Simulation summary

Ba2GdSbO6 (R-3) / r²SCAN shifted to the HSE06 gap / zero-frequency electronic refractive index 1.95 / electronic part of the relative permittivity (ε$_{el}$) 3.80 / n(589 nm) 1.98 / birefringence in the long-wavelength limit 0.004 / Δn(589 nm) 0.005 / Abbe number (ν$_{d}$) 44